Computed values

Task: estimate the MACE-MPA-0 (machine-learned potential) result for Sr2CN2ClBr in Cm, No. 8 (remark: without LO-TO splitting).
Answer: highest zone-center phonon frequency 2014 cm-1

Q: What does LDA (VWN) give for CaPtAuIn in R3m, No. 160?
A: The density of states within about 0.2 eV of the Fermi level is 0.443 states/eV per atom and the mean Fermi velocity is 7.576 10⁵ m/s.

Q: What does rVV10 give for NbMo3S2Se6 in P3m1 (remark: without LO-TO splitting)?
A: The highest zone-center phonon frequency is 401 cm-1.

Q: What does mBEEF give for Lu3SeP2 in Immm, No. 71?
A: The formation energy is -1.75 eV/atom.

Q: What does GFN1-xTB (tight binding) give for Ga3AlP2As2 in Fmm2 (+3.6% shear strain between [010] and [001])?
A: The energy relative to the unstrained cell is 3.772 meV/atom and the shear stress is 1.518 GPa.

Task: estimate the PBEsol result for MgZn3S3Se in R3m, No. 160 (remark: without LO-TO splitting).
Answer: highest zone-center phonon frequency 376 cm-1

Q: What does PBEsol give for SrIrGe3 in I4mm, No. 107 (using the SrNiGe3 cell parameters)?
A: The resistivity times mean free path, ρλ (along c) is 13.94 10⁻¹⁶ Ω m².

Task: estimate the MS-PBEl result for LaIr in P6_3/mmc, No. 194.
Answer: volume 24.7 Å³/atom